First-principles data

At the r2SCAN level, Mg3Sc4Al in P4/mmm shows an average DOS within approximately ±0.2 eV of the Fermi level of 0.864 states/eV per atom.